- monoclinic HfO2, Br(O) center, charge +2, spin 1/2, on the O site with 3 Hf at a mean 2.08 Å, about C1 symmetry, nucleus: O with 4 Hf at 2.17 to 2.28 Å, 4.89 Å from the atom with the most spin: DFT-HSE06 (remark: this charge is never the stable one) ¹⁷O isotropic hyperfine coupling constant -7.17 MHz, anisotropic part b of the ¹⁷O hyperfine interaction (A∥ = a_iso + 2b) -4.22 MHz, eQV_zz/h at the ¹⁷O nucleus -0.68 MHz, EFG asymmetry parameter η 0.39, Voronoi atomic spin population ρ 0.026 electrons, site-projected net spin of s character (PAW sphere) 0.001 electrons
- sapphire (Al2O3), Ru(i) center, charge 0, spin 1, about S6 symmetry, nucleus: O with 4 Al at 1.86 to 2.13 Å and 1 Ru at 2.22 Å, 2.22 Å from the atom with the most spin, mean of 6 alike: DFT-HSE06 (remark: the ground state is unsure) ¹⁷O isotropic hyperfine coupling constant -35.9 MHz, anisotropic part b of the ¹⁷O hyperfine interaction (A∥ = a_iso + 2b) -5.75 MHz, eQV_zz/h at the ¹⁷O nucleus -1.44 MHz, EFG asymmetry parameter η 0.81, Voronoi atomic spin population ρ 0.066 electrons, site-projected net spin of s character (PAW sphere) 0.008 electrons